compound; space group; case; theory; remark; result; expt.
RbAuCdS2; Pcca; neutral Au(Cd) defect, 40 atoms per supercell; DD-RSH-CAM; doubtful; theoretical widest gap in the density of states around E_F 2.021 eV; undoped RbAuCdS2 (orthorhombic): band gap 2.81 eV
Nb2AgF12; P-1; -; vdW-DF2; doubtful: it includes the strain energy of another functional's geometry; E_f -2.92 eV/atom; -
LaPd4Al; Cmmm; -; HISS; -; N(E) within ~0.4 eV of E_F 0.270 states/eV per atom; -
Ru2Si; Pnma; Cd(Ru) defect (site 2 of 2), sublattice concentration 1/16; LDA; -; N(E) within ~0.4 eV of E_F 0.778 states/eV per atom; -
2H-SiC; P63mc; Re substituting for Si, 1 in 36; HLE17; -; "total spin moment per cell 1 μB; highest spin moment of any atom 0.821 μB"; -
CaIn6Sn; P4/mmm; neutral V(In) defect (site 2 of 2), 32-atom supercell, elemental reference states; PBEsol; doubtful; defect formation energy 0.70 eV; -
CuPt-ordered GaP0.5As0.5; -; -; r2SCAN; -; "lattice parameter a 3.931 Å; c lattice constant 19.26 Å"; -
ordered GaAs0.75Sb0.25; P1; Fe(Ga) defect (site 8 of 8), sublattice concentration 1/16; WC; doubtful: the moment doesn't fit the electron count, so bands are partly filled on this k-mesh; theoretical gap between the highest occupied and lowest unoccupied levels 0.000 eV; -
PrBi2O4I; P4/mmm; neutral V(O) defect, 32-atom supercell, elemental reference states; PBEsol; -; defect formation energy 3.85 eV; -
K2HOCl; P21/m; (100) surface, t_film = 12.1 Å; PBEsol; -; specific surface energy 0.20 J/m2; -
Pd3Ge; Pnma; (010) surface, 3.9 Å film; r²SCAN+SOC; doubtful: it includes the strain energy of another functional's geometry; specific surface energy 1.62 J/m2; -
IrNiCuAl; F-43m; (110) surface, t_film = 8.2 Å; HISS; -; work function φ 4.91 eV; -